First-principles data

AlB2-type VB2 (space group P6/mmm), Hf substituting for V, 1 in 8
functional: r2SCAN
lattice constant a: 3.006 Å
lattice constant c: 3.085 Å
mean distance from the doped site to its 12 nearest neighbours: 2.365 Å
change in volume per atom: 3.821 %

Zn6Se5Te (space group P31m)
functional: r2SCAN
lattice constant a: 7.013 Å
lattice constant c: 6.660 Å

Nb5Si3 (space group P6_3/mcm), Co on the Si site, 1-in-12 replacement
functional: r2SCAN
lattice constant a: 7.542 Å
lattice constant c: 5.240 Å
mean distance from the doped site to its 11 nearest neighbours: 2.720 Å
change in volume per atom: -0.299 %

Sc4GaAl3N8 (space group Cm)
functional: HSE06
lattice constant a: 11.38 Å
lattice constant b: 3.348 Å
lattice constant c: 11.38 Å

Co2Ga2Sn (space group P-3m1), Si on the Ga site, 8.33% Si-doped
functional: r2SCAN
lattice constant a: 4.181 Å
lattice constant c: 4.848 Å
mean distance from the doped site to its 11 nearest neighbours: 2.683 Å
change in volume per atom: -0.612 %

Ca2Pt2Cd (space group Immm)
functional: r2SCAN
lattice constant a: 4.440 Å
lattice constant b: 5.885 Å
lattice constant c: 8.522 Å
density: 8.691 g/cm³
mean distance to the nearest neighbour: 2.816 Å
shortest distance between two atoms: 2.652 Å

Ga4TeSe3 (space group P21/m), As substituting for Te, 1 in 4
functional: r2SCAN+D3(BJ)
lattice constant a: 6.638 Å
lattice constant b: 3.842 Å
lattice constant c: 16.01 Å
mean distance from the doped site to its 3 nearest neighbours: 2.399 Å
change in volume per atom: -2.558 %

WOBr2I2 (space group C2/m), Se on the Br site, 1-in-10 replacement
functional: r2SCAN+rVV10
lattice constant a: 13.28 Å
lattice constant b: 3.754 Å
lattice constant c: 9.151 Å
mean distance from the doped site to its nearest neighbour: 2.276 Å
change in volume per atom: 0.354 %

Mn7CdO12 (space group Im-3)
functional: r2SCAN
lattice constant a: 7.356 Å

CaAgZn4 (space group F-43m)
functional: r2SCAN
lattice constant a: 7.421 Å

BaPt2P (space group I4_1/amd), Te on the P site, 1-in-8 replacement
functional: r2SCAN
lattice constant a: 5.248 Å
lattice constant c: 15.50 Å
mean distance from the doped site to its 4 nearest neighbours: 2.640 Å
change in volume per atom: 1.969 %

InGa6P2As5 (space group Imm2), Al on the Ga site (site 5 of 6), 1-in-12 replacement
functional: r2SCAN
lattice constant a: 4.001 Å
lattice constant b: 4.008 Å
lattice constant c: 39.79 Å
mean distance from the doped site to its 4 nearest neighbours: 2.425 Å
change in volume per atom: 0.074 %

BaCaMg (space group C2/m), Zn substituting for Mg, 1 in 12
functional: r2SCAN
lattice constant a: 12.13 Å
lattice constant b: 7.108 Å
lattice constant c: 7.498 Å
mean distance from the doped site to its 12 nearest neighbours: 3.828 Å
change in volume per atom: -1.254 %

BaSi2 (space group R-3m), Sr substituting for Ba, 1 in 8
functional: r2SCAN
lattice constant a: 4.017 Å
lattice constant c: 33.75 Å
mean distance from the doped site to its 16 nearest neighbours: 3.678 Å
change in volume per atom: -0.895 %

Li4CuNBr2 (space group Immm)
functional: r2SCAN
lattice constant a: 3.675 Å
lattice constant b: 6.278 Å
lattice constant c: 11.93 Å
density: 3.198 g/cm³
mean distance to the nearest neighbour: 2.114 Å
shortest distance between two atoms: 1.838 Å

MgSnP2O8 (space group C2/m), Ga on the Sn site, 1-in-4 replacement
functional: r2SCAN
lattice constant a: 7.885 Å
lattice constant b: 5.243 Å
lattice constant c: 6.483 Å
mean distance from the doped site to its 6 nearest neighbours: 1.994 Å
change in volume per atom: -1.948 %